DFT results

Crystal & Space group & Theory & States at the Fermi level [per eV per atom] \\
\hline
LiHoGe & P$\bar{6}$2m & r²SCAN & 0.042 \\